DFT results

With r²SCAN+D3(BJ)-ATM, we obtain for Ag5Al2 [I4/mmm] a mean atomic volume of 16.4 Å3/atom.
With r²SCAN+rVV10, we obtain for a nanosheet of Br6 Ca2 Mn1 [C2/m] (number of layers: 2) a largest single-site spin moment (m_max) of 4.623 Bohr magnetons.
Calculations on a gallium-on-indium substitution in Ag2 In1 Mg2 [P4/mbm] (1-in-6 replacement) with PET-OMAD-S (machine-learned potential) yield a substitution energy of 0.28 eV.
Calculations on the Hg3 Te5 Zn2(11-20) surface [R3m] (9.0 Å thin film) with DFT (r2SCAN) yield an EA of 3.98 eV.
Calculations on a sodium-on-aluminum substitution in aluminum nitride (AlN) [F-43m] (1-in-27 replacement) with PBEsol+SOC yield a total magnetic moment per cell of 1.999 Bohr magnetons, a largest single-site spin moment (m_max) of 0.264 Bohr magnetons and a maximum absolute site-resolved orbital moment m_orb of 0.000 Bohr magnetons.
With r²SCAN+D3(BJ), we obtain for Mo5Se9Te [Cm] a formation energy of -0.70 eV/atom.
With DFT (LDA), we obtain for the (110) surface of NaGaO2 [I-42d] (5.5 Å film) an E_surf of 1.39 J/m2.
With hybrid DFT (HSE06), we obtain for B8 Co3 Fe5 [Pm] a density of states within about 0.4 eV of the Fermi energy of 0.247 states/eV per atom, a spin polarization around the Fermi energy of -21.46 % and a largest single-site spin moment (m_max) of 2.639 Bohr magnetons.
Calculations on the Fe3 In1(10-10) surface [P63/mmc] (9.3 Å thin film) with DFT (r2SCAN) yield a mean NN distance of 2.499 Å and a separation of the film's two opposite outermost atomic planes of 8.199 Å.
With GAM, we obtain for a lead-on-gallium substitution in Au1 Ga1 [Pnma] (1-in-16 replacement) a density of states within about 0.4 eV of the Fermi energy of 0.291 states/eV per atom.
Calculations on a neutral vacancy on the niobium sublattice (site 3 of 5) in Nb9 Ta2 [C2/m] (33-atom host supercell, Nb-rich regime) with DFT (PBEsol) yield an E_f of 3.05 eV.
Calculations on a neutral hafnium antisite on the indium site in Hf1 In1 Ti2 [P4/mmm] (supercell of 32 atoms) with DFT (PBEsol) yield a density of states within about 0.4 eV of the Fermi energy of 1.184 states/eV per atom.
With DFT (PBEsol), we obtain for Ti substituting for La in KLaS2 [R-3m] (1 in 7) a total magnetic moment per cell of 1 Bohr magnetons and a largest single-site spin moment (m_max) of 0.736 Bohr magnetons.
With DFT (PBEsol), we obtain for As1 C1 Zr3 [Cmcm] a mean atomic volume of 16.8 Å3/atom.
Calculations on Al3 Nb5 [I4/mcm] with OFR2 (remark: doubtful: it includes the strain energy of another functional's geometry) yield a formation energy of -0.28 eV/atom.
With AM05, we obtain for a bismuth-on-silicon substitution in wadsleyite (magnesium orthosilicate) [Imma] (1-in-4 replacement) a total magnetic moment per cell of 0.925 Bohr magnetons and a largest single-site spin moment (m_max) of 0.211 Bohr magnetons.